Simulation summary

Compound, Method, Minimum Mo(ads)-Mo(surf) bond distance [Å], "d(C_ads–Mo_surf), shortest [Å]", "d(H_ads–Mo_surf), shortest [Å]", Longest C-C bond length in the adsorbate [Å], Longest molybdenum-carbon bond length in the adsorbate [Å], Molybdenum–hydrogen bond length in the adsorbate [Å]
Mo(cyclo[C(CHCH3)CHCHCHCH])(EtCp) adsorbed on Mo(110), rev-vdW-DF2, 2.57, 2.19, 2.15, 1.53, 2.45, 2.09